1. Zn(NH2)F in I212121: r2SCAN+rVV10 formation energy -1.07 eV per atom
2. YSc₂Co₁₂Ga₃ in No. 191: DFT-r2SCAN net magnetic moment 0.00 μB per atom
3. CdZn₂BeTe₄(110) surface in No. 111: r2SCAN+rVV10 surface energy 0.42 J/m²
4. Heusler Ru₂HfAl: DFT-r2SCAN formation energy -0.79 eV per atom